Simulation summary

crystal	case	theory	remark	Q ∥ [2-1-10] (incl. any defect formation) [eV]	Q ∥ [01-10] (incl. any defect formation) [eV]	activation energy difference relative to bulk diffusion, along the easiest direction [eV]	Ea,gb(min) − Ea,bulk + ΔE_seg [eV]
C diffusion along the coincidence interface of Ru(0001) with β-Si3N4(0001)	25:3 supercell match, relative rotation 30°, with the strain (2.6% and 2.6%) applied to Si3N4	GGA-PBEsol	the same calculation in r2SCAN missed its lab check; an idealized interface	1.59	1.59	0.01	-1.18